## Fe3CoPd2 in P2/m
PET-OMat-S (machine-learned potential) results
ΔH_f: -0.03 eV atom⁻¹

## Y5C in R-3m
GGA-PBEsol results
ΔH_f: -0.14 eV atom⁻¹